Calculated properties

crystal; space group; system; method; remark; result
m-Hf0.5Zr0.5O2 (space group P21/c) with substitutional Y at 6.25% and Gd at 6.25% of cation sites plus charge-compensating vacancies at 3.12% of O sites; -; unstressed, disorder represented by a single Hf14Zr14Y2Gd2O62 quasirandom cell; r²SCAN+rVV10; not checked against measurements; "short lattice constant of the pseudocubic cell 5.161 Å; pseudocubic lattice parameter bpc, with apc ≤ bpc ≤ cpc 5.225 Å; length of the longest pseudocubic cell edge 5.313 Å"
aniline adsorbed on bare MgO(100); -; coverage 0.71 per nm², intact; r²SCAN+rVV10; -; "closest bonding distance of adsorbate N to surface Mg 2.34 Å; largest C-N bond length change, adsorbed minus free molecule 0.012 Å"
an extra Pb atom in amorphous InGaZnO4; -; charge +3, mean over cells' lowest sites; r²SCAN; a learned potential made the glass; "Bader charge on the Pb atom 1.76 e; total magnetization 1 μB"
ZrO2 (Pca2₁); -; stress-free, single domain, axis 1 the long one and 3 along the polarization as counted from fluorite; HSE; not checked against measurements; "piezoelectric modulus e33 -1.41 C/m²; piezoelectric modulus e31 -2.01 C/m²; piezoelectric modulus e32 -1.81 C/m²; piezoelectric modulus e15 -0.32 C/m²; piezoelectric modulus e24 0.65 C/m²"
otherwise H-covered Si(001)-2×1; -; "reaction GeCl4(g) → GeCl3* + Cl* (dissociative adsorption; GeCl3 goes to the Ge atom and Cl to the Si atom) at the two atoms of one dimer (bare Si and bare Ge), 2.36 nm² cell"; transition-state theory on HSE06-D3(BJ)//r²SCAN+rVV10; r2SCAN+rVV10 missed its lab check on barriers; "log₁₀ of the first-order rate constant for reaction from the adsorbed state, in s⁻¹, at 800 °C 11.7; log₁₀ of the first-order rate constant for reaction from the adsorbed state, in s⁻¹, at 1000 °C 11.8"
CF3* → CF2* + F* on Mo(110); -; -; r²SCAN+rVV10//rev-vdW-DF2; not checked against measurements; reaction energy with each species adsorbed separately -1.08 eV
bare TiN(100) slab; -; "HfCl4 adsorbed on a full inhibitor layer of trimethoxy(propyl)silane (bound by Si(nPr)(OMe)3 → SiC5H13O2* + CH3O*; 1.7 per nm²), cell footprint 1.78 nm²"; transition-state theory on rev-vdW-DF2//r²SCAN+rVV10; "not checked against measurements; its electronic state is in doubt; with estimated vibrations"; log10[k_des,mol (s⁻¹)] at 150 °C 12.2
perovskite-type BaTiO3 in which zirconium replaces 1 of the titanium atoms in 8 formula units; -; SG R3m, relaxed to stress = 0, apc ≤ bpc ≤ cpc, 1 domain, 0 K, const. strain; r²SCAN+rVV10 with PBEsol's Born charges and ε∞; "this method missed its lab check; the cell is polar, so this may be a frozen ferroelectric's response"; "lowest principal value of the static dielectric constant κ 29.3; intermediate principal static dielectric constant 46.4; largest principal zero-frequency dielectric constant 46.4"
amorphous In-Ga-Zn oxide (In:Ga:Zn = 5:1:6); -; "O atom (bonded to 2 In and 2 Zn; 3.75 Å from the defect) at an O vacancy (charge +2; the missing O was bonded to 2 In and 2 Zn; nearest metals Zn at 1.9 Å, In at 2.2 Å, In at 2.3 Å, Zn at 2.6 Å and Ga at 3.2 Å)"; HSE06 on r²SCAN geometries; "such values missed their lab check; a learned potential made the glass"; ¹⁷O C_Q 2.42 MHz
Si(100)-(2×1), with one H on each dimer atom; -; etch step (*Si)2(*SiH)Si(OH) + H2O(g) + H2O(g) → (*Si)(*SiH)Si(OH)2 + *SiH + H2O(g) (H2O breaking the Si-Si back bond, with a second H2O as the proton's relay), 1.18 nm² cell; transition-state theory on HSE06-D3(BJ)//r²SCAN+rVV10; r2SCAN+rVV10 missed its lab check on barriers; "log10 of the first-order rate constant in s⁻¹ for reaction of the adsorbed reactant at 25 °C -16.7; log10 of the first-order rate constant in s⁻¹ for reaction of the adsorbed reactant at 250 °C -5.1; log10 of the first-order rate constant in s⁻¹ for reaction of the adsorbed reactant at 600 °C 1.1"
beta-silicon nitride; -; H_{i}-B_{Si} complex, total magnetic moment 0 μB for q = 0 and 1 μB for q = -1, metastable configuration at q = 0; HSE; one charge is never the lowest (negative U); "(0/1-) defect level above the top of the valence band 4.79 eV; (0/1-) defect level below the bottom of the conduction band 0.98 eV"
bare (111) surface of Cu2O; -; ordered monolayer of the phosphonic acid C11H23O3P (R-PO(OH)2 → RPO3H* + H*, R = undec-10-enyl, H* on a surface anion), coverage 4.84 molecules nm⁻², 3 per surface cell; rev-vdW-DF2; "not checked against measurements; a non-stoichiometric surface may be more stable; not every molecule is bonded to the surface; protons moved, so the layer isn't quite the equation's product; includes a rearrangement of the surface"; "ΔE_rxn per molecule (vs uncoated surface + gas, negative if favourable) -2.72 eV; SAM formation energy per area vs the unfunctionalized surface and gas-phase precursor (favorable when negative) -13.2 eV/nm²"
dissociation of adsorbed SiH2Cl into SiH2* and Cl* on Si-terminated C54 TiSi2(111); -; -; optB88-vdW//rev-vdW-DF2; not checked against measurements; reaction energy with each species adsorbed separately 0.05 eV
gas-phase ion-pair formation e⁻ + GaF3(PMe3) → GaF3⁻ + PMe3⁺ + e⁻; -; -; r²SCAN-D4//ωB97X-D3(BJ); not checked against measurements; Eth (thermochemical, 0 K) 7.35 eV
Ca-doped rutile TiO2 with 1 Ca replacing Ti and 1 O vacancy per 16 formula units; -; lowest arrangement found, stress-free, space group Fmm2, the ideal rutile cell's axes a ≤ b; DFT-LDA; "not checked against measurements; the rutile cell can't hold a distortion that may lower it"; "cell length a 4.571 Å; cell length b 4.571 Å; c-axis lattice constant 2.978 Å; formula unit volume Vfu 31.09 Å³; max. cell-angle deviation from 90° 1.4 degrees"
anatase TiO2; I41/amd; Ru on Ti's site; DD-RSH-CAM; -; "dNN(Ru–O) at q = -2 2.06 Å; displacement of Ru from the lattice site in charge state -2 0.04 Å"
ceria (CeO2); Fm-3m; F on O's site; r²SCAN; -; Q_Bader(F), q = +1 -0.78 e
gas-phase reaction ZrCl3(OEt) → ZrCl3(OH) + C2H4; -; -; r²SCAN-D4//PBE0-D3(BJ); not checked against measurements; enthalpy of activation at 298 K (one step) 237.3 kJ mol⁻¹
Al(CH3CH(CH2)CH3)3 adsorbed on Al-terminated θ-CuAl2(001) precovered with 1.6 dmap per nm²; -; 1.83 nm² cell, dmap: 1-dimethylamino-2-propoxide; RPBE//rev-vdW-DF2; "the same calculation in rev-vdW-DF2 missed its lab check on clean surfaces; an adsorbed state may be short-lived; only a state on top of the layer, and a chemisorbed one may have been missed; it may split as it lands"; surface binding energy of the adsorbate, Eb (negative if bound) 0.72 eV
Ta9Ni2S6; P-62m; r2SCAN-relaxed structure; HSE; -; ⟨vF⟩ 2.85 ×10⁵ m/s
CH4* → CH3* + H* on Ir(111); -; -; rev-vdW-DF2; not checked against measurements; reaction energy with each species adsorbed separately -0.13 eV
K/InSe monolayer with one upper-face Se monovacancy (one K atom, no substrate); -; at the top of the penetration barrier; r²SCAN+rVV10; -; sheet distortion energy (E_dist) 3.38 eV
wurtzite gallium nitride; P63mc; F_{N}, charge-neutral defect, F relaxed from the lattice site to an interstitial-like position next to a vacancy; HSE; rough, as an atom is too loosely held to be harmonic; "smallest eigenvalue of the on-site force-constant matrix of F 2.7 eV/Å²; middle eigenvalue of the on-site force-constant matrix of F 7.0 eV/Å²; maximum principal value of the onsite force-constant tensor Φii of the fluorine atom 12.9 eV/Å²"
Ni-doped Σ5 (310)[001] symmetric tilt grain boundary in fcc Cu; -; dopant on Cu site, 4.95 dopant atoms/nm²; LAK + Landauer transport; "the same calculation in r2SCAN missed its lab check on pure metals' clean boundaries; the solute hardly binds there; the solute's site lies off the boundary plane"; "ΔRA relative to the clean boundary 0.096 fΩ m²; RA 0.254 fΩ m²; average electron reflection coefficient 22.4 %; areal Landauer conductance 0.8855 ×10¹⁵ S/m²"